* KB₃S₅ (#1): hybrid DFT (HSE06) lowest q = 0 optical phonon frequency ν_opt (minus sign if imaginary) 63.77 cm^-1
* AlSiS (#166): rev-vdW-DF2 lowest q = 0 optical phonon frequency ν_opt (minus sign if imaginary) 75.29 cm^-1, direction-averaged lattice contribution to the thermal conductivity at room temperature 24.86 W/(m·K), lattice thermal conductivity perpendicular to the c axis at room temperature 35.55 W/(m·K), lattice thermal conductivity κ_L along c at room temperature 3.501 W/(m·K), isotopically pure lattice thermal conductivity κ_pure at room temperature, averaged over x, y and z 25.38 W/(m·K)
* LiTlCl₂ (#63), at the lattice parameters of LiTlBr₂: DFT (r2SCAN) lowest q = 0 optical phonon frequency ν_opt (minus sign if imaginary) -30.97 cm^-1, average ε_∞ 3.060, orientationally averaged refractive index in the long-wavelength limit 1.749
* vacancy-ordered double perovskite Rb₂SnCl₆: DFT (PBEsol) lowest q = 0 optical phonon frequency ν_opt (minus sign if imaginary) 17.93 cm^-1, average ε_∞ 2.962, orientationally averaged refractive index in the long-wavelength limit 1.721, n_e − n_o 0.000; vs lab value: refractive index = 1.658 (at 589 nm)
* HfAu₄Al (#65): PET-MAD-S 1.6 (machine-learned potential) lowest q = 0 optical phonon frequency ν_opt (minus sign if imaginary) 36.18 cm^-1
* SbB₃P₂As₂ (#156): DFT (PBEsol) lowest q = 0 optical phonon frequency ν_opt (minus sign if imaginary) 44.11 cm^-1
* Ca2CuO2I (R-3m): DFT (PBEsol) lowest q = 0 optical phonon frequency ν_opt (minus sign if imaginary) 67.14 cm^-1, average ε_∞ 4.579, direction-averaged lattice contribution to the thermal conductivity at room temperature 4.892 W/(m·K), lattice thermal conductivity perpendicular to the c axis at room temperature 5.583 W/(m·K), lattice thermal conductivity κ_L along c at room temperature 3.511 W/(m·K), isotopically pure lattice thermal conductivity κ_pure at room temperature, averaged over x, y and z 4.934 W/(m·K)
* CoIr₃Sb₄Te₄ (#146), ε_biax = -1.2% in the (0001) plane: DFT (r2SCAN) lowest q = 0 optical phonon frequency ν_opt (minus sign if imaginary) 93.44 cm^-1